DFT results

r²SCAN gives aluminum segregated at the Mo(110)∥Si-terminated 3C-SiC(111) coincidence interface (substituting for Mo 3.1 Å from the interface plane, one solute atom per 0.84 nm², matched at 6:5 surface cells, rotated by 19.5°, SiC strained by 2.3% and 0.2%) (remark: not checked against measurements; an idealized interface, with no sites tried inside the SiC) a dopant or impurity segregation energy, bulk Mo substitutional site as zero (negative if trapped) of 0.09 eV. r²SCAN predicts that Nb at the coincidence interface of Mo(110) with N-terminated TiN(111) (one solute atom per 0.98 nm², matched at 14:13 surface cells, rotated by 0.8°, TiN strained by 0.2% and -2.7%) (remark: not checked against measurements; an idealized interface, with no sites tried inside the TiN) has a ΔE_seg for the most stable segregation site, bulk Mo substitutional reference (negative = attractive) of -0.73 eV.